Simulation summary

Crystal & Space group & System & Functional & Remark & Specific surface energy [J/m²] \\
\hline
MnSbSe$_2$Br & #62 & (001) surface plane, 12.7 Å thick film & hybrid DFT (HSE06) & not the ground state & 0.17 \\
NpFe$_2$Ge$_2$ & #139 & (100) surface plane, 4.0 Å thick film & TM & doubtful: it includes the strain energy of another functional's geometry & 1.66 \\
MgAg$_3$In$_3$ & #148 & (0001) surface plane, 11.1 Å thick film & DFT-PBEsol & - & 0.92 \\
Hf$_8$Sn & #139 & (100) surface plane, 18.9 Å thick film & hybrid DFT (HSE06) & doubtful: it includes the strain energy of another functional's geometry & 2.13 \\
TaCo4Al3 & I4/mmm & (100) surface, 10.2 Å film & DFT (r2SCAN) & - & 2.40 \\
ordered Sr$_{0.8}$Ca$_{0.2}$Te & #139 & (110) surface plane, 9.8 Å thick film & hybrid DFT (HSE06) & - & 0.29 \\
BaGaAl & #187 & (11$\bar{2}$0) surface plane, 13.3 Å thick film & SCAN+rVV10 & doubtful: it includes the strain energy of another functional's geometry & 0.98 \\
cubic LiI & - & (110) surface plane, 4.2 Å thick film & sX-LDA & doubtful: it includes the strain energy of another functional's geometry & 0.19 \\
Zr$_2$Ni$_2$Sn & #136 & (100) surface plane, 3.5 Å thick film & DFT-PBEsol & - & 2.07 \\
SrRuSi$_3$ & #107 & (100) surface plane, 8.4 Å thick film & DFT (r2SCAN) & - & 1.05 \\
VW & #129 & (101) surface plane, 8.2 Å thick film & DFT (r2SCAN) & - & 3.30 \\
Ni$_6$Zn$_2$C & #225 & (111) surface plane, 4.2 Å thick film & r²SCAN+rVV10 & - & 2.40 \\
Ti$_2$MnIn & #123 & (110) surface plane, 4.3 Å thick film & DFT-PBEsol & - & 1.82 \\
tetragonal BaO$_2$ & #139 & (100) surface plane, 3.8 Å thick film & DFT-PBEsol & - & 0.70 \\
Cu$_5$Sn & #65 & (100) surface plane, 3.8 Å thick film & DFT (r2SCAN) & - & 1.27 \\
Hf$_2$ZrNbN$_3$ & #160 & (11$\bar{2}$0) surface plane, 7.9 Å thick film & DFT-PBEsol & - & 2.47 \\